At the r2SCAN level, substitutional Sb at a Si site of the coincidence interface joining Si-terminated CoSi2(111) to N-terminated wurtzite AlN(000-1) (substituting for Si 1.0 Å from the interface plane, one solute atom per 1.10 nm², matched at 9:13 surface cells, rotated by 13.9°, AlN strained by 0.7% and 0.7%) (remark: not checked against measurements; an idealized interface, with no sites tried inside the AlN) shows a bulk-to-segregation-site energy difference for the solute, substitutional in bulk CoSi2 as reference (negative = exothermic segregation) of -0.20 eV.